silicon(IV) oxide (SiO₂) [No. 12] by GGA-PBE (remark: doubtful: it includes the strain energy of another functional's geometry) -> energy difference ΔE relative to the anatase polymorph 35.67 meV atom⁻¹
cubic titanium(IV) oxide [No. 225] by DFT-LDA (remark: doubtful: it includes the strain energy of another functional's geometry) -> energy difference ΔE relative to the anatase polymorph 221.8 meV atom⁻¹